Formula	Space group	System	Functional	Remark	Result
baddeleyite-type HfO2	-	C_O–Vac_O center, ground-state structure at each charge state q	HSE	not checked against measurements	lowest eigenvalue of the elastic dipole tensor in charge state 0 (positive for lattice expansion) 3.0 eV; P2 (q = 0), elastic dipole tensor eigenvalue with P1 ≤ P2 ≤ P3 (positive for expansion) 4.6 eV; elastic dipole tensor, max. principal value (q = 0, > 0 for expansion) 8.2 eV
wurtzite AlN	P63mc	Ge on Al's site next to Si on Al's site, in its lowest form at each charge	r²SCAN	not checked against measurements	lowest of the three principal elastic dipole components, charge -2, Fermi level pinned to the VBM (positive = lattice dilation) 8.7 eV; P2 (principal elastic dipole components ordered P1 ≤ P2 ≤ P3, positive = expansive), q = -2, EF = E_VBM 15.6 eV; elastic dipole tensor, max. principal value (q = -2, EF at VBM, > 0 for expansion) 22.3 eV
beta-Si3N4	P63/m	C on Si's site, in its lowest form at each charge	HSE	not checked against measurements	lowest eigenvalue of the elastic dipole tensor in charge state 0 (positive for lattice expansion) -19.2 eV; P2 (q = 0), elastic dipole tensor eigenvalue with P1 ≤ P2 ≤ P3 (positive for expansion) -18.9 eV; elastic dipole tensor, max. principal value (q = 0, > 0 for expansion) -16.8 eV
ordered Hf0.5Zr0.5O2	Pc	Al_Hf–Vac_O center, ordered alloy, lowest-energy configuration for each charge state	HSE	not checked against measurements	lowest of the three principal elastic dipole components, charge +1, Fermi level pinned to the VBM (positive = lattice dilation) -7.5 eV; P2 (principal elastic dipole components ordered P1 ≤ P2 ≤ P3, positive = expansive), q = +1, EF = E_VBM 0.2 eV; elastic dipole tensor, max. principal value (q = +1, EF at VBM, > 0 for expansion) 6.4 eV
3C-SiC	-	P_Si–H_i center, ground-state structure at each charge state q	r²SCAN	the pair may not be bound; not checked against measurements	lowest of the three principal elastic dipole components, charge +2, Fermi level pinned to the VBM (positive = lattice dilation) -3.8 eV; P2 (principal elastic dipole components ordered P1 ≤ P2 ≤ P3, positive = expansive), q = +2, EF = E_VBM 1.1 eV; elastic dipole tensor, max. principal value (q = +2, EF at VBM, > 0 for expansion) 3.8 eV
MgO	Fm-3m	Na on Mg's site next to a vacancy of Mg, in its lowest form at each charge	DD-r2SCAN	the supercell may bias an open shell's anisotropy; not checked against measurements	lowest eigenvalue of the elastic dipole tensor in charge state 0 (positive for lattice expansion) 6.7 eV; P2 (q = 0), elastic dipole tensor eigenvalue with P1 ≤ P2 ≤ P3 (positive for expansion) 9.6 eV; elastic dipole tensor, max. principal value (q = 0, > 0 for expansion) 10.2 eV
quartz-type GeO2	-	N_i, lowest-energy state along the hop path	r²SCAN	a rival form or path lies close; not checked against measurements	lowest of the three principal elastic dipole components, charge -1, Fermi level pinned to the VBM (positive = lattice dilation) -5.3 eV; P2 (principal elastic dipole components ordered P1 ≤ P2 ≤ P3, positive = expansive), q = -1, EF = E_VBM 3.9 eV; elastic dipole tensor, max. principal value (q = -1, EF at VBM, > 0 for expansion) 4.5 eV
wurtzite GaN	-	Rh_i, ground-state structure at each charge state q	HSE	not checked against measurements	lowest of the three principal elastic dipole components, charge -1, Fermi level pinned to the VBM (positive = lattice dilation) 22.5 eV; P2 (principal elastic dipole components ordered P1 ≤ P2 ≤ P3, positive = expansive), q = -1, EF = E_VBM 24.9 eV; elastic dipole tensor, max. principal value (q = -1, EF at VBM, > 0 for expansion) 33.0 eV
monoclinic ZrO2	-	N_i, lowest-energy state along the hop path	GGA-PBEsol	not checked against measurements	lowest of the three principal elastic dipole components, charge +3, Fermi level pinned to the VBM (positive = lattice dilation) 1.3 eV; P2 (principal elastic dipole components ordered P1 ≤ P2 ≤ P3, positive = expansive), q = +3, EF = E_VBM 8.7 eV; elastic dipole tensor, max. principal value (q = +3, EF at VBM, > 0 for expansion) 16.0 eV
cubic In2O3	-	W_In–Vac_In center, ground-state structure at each charge state q	HSE	not checked against measurements	lowest eigenvalue of the elastic dipole tensor in charge state 0 (positive for lattice expansion) -2.6 eV; P2 (q = 0), elastic dipole tensor eigenvalue with P1 ≤ P2 ≤ P3 (positive for expansion) 1.2 eV; elastic dipole tensor, max. principal value (q = 0, > 0 for expansion) 2.4 eV
corundum (Al2O3)	-	Ru_i, lowest-energy state along the hop path	GGA-PBEsol	not checked against measurements	lowest of the three principal elastic dipole components, charge +2, Fermi level pinned to the VBM (positive = lattice dilation) 15.7 eV; P2 (principal elastic dipole components ordered P1 ≤ P2 ≤ P3, positive = expansive), q = +2, EF = E_VBM 15.7 eV; elastic dipole tensor, max. principal value (q = +2, EF at VBM, > 0 for expansion) 36.8 eV
alpha-quartz SiO2	P3221	C on O's site next to interstitial H, in its lowest form at each charge	DD-r2SCAN	not checked against measurements	lowest of the three principal elastic dipole components, charge +1, Fermi level pinned to the VBM (positive = lattice dilation) -1.5 eV; P2 (principal elastic dipole components ordered P1 ≤ P2 ≤ P3, positive = expansive), q = +1, EF = E_VBM 0.5 eV; elastic dipole tensor, max. principal value (q = +1, EF at VBM, > 0 for expansion) 3.6 eV
InGaZnO4	P2/m	Zn_Ga–Zn_Ga center, ordered-cation model, ground-state structure for each q	DD-r2SCAN	the supercell may bias an open shell's anisotropy; not checked against measurements	lowest eigenvalue of the elastic dipole tensor in charge state 0 (positive for lattice expansion) 8.2 eV; P2 (q = 0), elastic dipole tensor eigenvalue with P1 ≤ P2 ≤ P3 (positive for expansion) 8.5 eV; elastic dipole tensor, max. principal value (q = 0, > 0 for expansion) 10.6 eV
diamond cubic Si	Fd-3m	As_Si–As_Si center, ground-state structure at each charge state q	HSEsol	the pair may not be bound	lowest of the three principal elastic dipole components, charge +1, Fermi level pinned to the VBM (positive = lattice dilation) 0.5 eV; P2 (principal elastic dipole components ordered P1 ≤ P2 ≤ P3, positive = expansive), q = +1, EF = E_VBM 0.5 eV; elastic dipole tensor, max. principal value (q = +1, EF at VBM, > 0 for expansion) 9.2 eV
β-Ga2O3	-	Cl_i, lowest-energy state along the hop path	HSE	a rival form or path lies close; not checked against measurements	lowest of the three principal elastic dipole components, charge -1, Fermi level pinned to the VBM (positive = lattice dilation) 15.0 eV; P2 (principal elastic dipole components ordered P1 ≤ P2 ≤ P3, positive = expansive), q = -1, EF = E_VBM 19.2 eV; elastic dipole tensor, max. principal value (q = -1, EF at VBM, > 0 for expansion) 24.4 eV
C	Fd-3m	As on C's site next to N on C's site, in its lowest form at each charge	HSE	the pair may not be bound	lowest of the three principal elastic dipole components, charge +2, Fermi level pinned to the VBM (positive = lattice dilation) 29.2 eV; P2 (principal elastic dipole components ordered P1 ≤ P2 ≤ P3, positive = expansive), q = +2, EF = E_VBM 32.2 eV; elastic dipole tensor, max. principal value (q = +2, EF at VBM, > 0 for expansion) 32.2 eV
zinc-blende Si0.5Ge0.5	F-43m	Pt_Si, ordered alloy, lowest-energy configuration for each charge state	DD-r2SCAN	the same atoms are lower as another defect; the spin is unsure; not checked against measurements	lowest eigenvalue of the elastic dipole tensor in charge state 0 (positive for lattice expansion) -3.9 eV; P2 (q = 0), elastic dipole tensor eigenvalue with P1 ≤ P2 ≤ P3 (positive for expansion) -3.9 eV; elastic dipole tensor, max. principal value (q = 0, > 0 for expansion) 9.3 eV
CuAu-type In0.5Ga0.5As	-	Cu_Ga, ordered alloy, lowest-energy configuration for each charge state	HSE	not checked against measurements	lowest of the three principal elastic dipole components, charge -2, Fermi level pinned to the VBM (positive = lattice dilation) -3.0 eV; P2 (principal elastic dipole components ordered P1 ≤ P2 ≤ P3, positive = expansive), q = -2, EF = E_VBM -3.0 eV; elastic dipole tensor, max. principal value (q = -2, EF at VBM, > 0 for expansion) 1.6 eV
hexagonal La2O3	-	K_i, lowest-energy state along the hop path	r²SCAN	not checked against measurements	lowest of the three principal elastic dipole components, charge +1, Fermi level pinned to the VBM (positive = lattice dilation) 8.0 eV; P2 (principal elastic dipole components ordered P1 ≤ P2 ≤ P3, positive = expansive), q = +1, EF = E_VBM 12.7 eV; elastic dipole tensor, max. principal value (q = +1, EF at VBM, > 0 for expansion) 12.7 eV
zinc-blende AlAs	F-43m	H_i, lowest-energy state along the hop path	HSE	not checked against measurements	lowest of the three principal elastic dipole components, charge +1, Fermi level pinned to the VBM (positive = lattice dilation) 3.9 eV; P2 (principal elastic dipole components ordered P1 ≤ P2 ≤ P3, positive = expansive), q = +1, EF = E_VBM 3.9 eV; elastic dipole tensor, max. principal value (q = +1, EF at VBM, > 0 for expansion) 7.2 eV
wurtzite ZnO	P6_3mc	Li_Zn, ground-state structure at each charge state q	DD-r2SCAN	not checked against measurements	lowest of the three principal elastic dipole components, charge -1, Fermi level pinned to the VBM (positive = lattice dilation) -3.7 eV; P2 (principal elastic dipole components ordered P1 ≤ P2 ≤ P3, positive = expansive), q = -1, EF = E_VBM -3.7 eV; elastic dipole tensor, max. principal value (q = -1, EF at VBM, > 0 for expansion) -3.2 eV
hcp Ru	P6_3/mmc	Ga_Ru	r²SCAN	the same calculation in PBEsol missed its lab check	lowest eigenvalue of the elastic dipole tensor (positive for lattice expansion) 0.7 eV; intermediate principal elastic dipole component (sign convention: positive = expansive) 0.7 eV; largest principal value of the elastic dipole tensor (positive for lattice expansion) 4.1 eV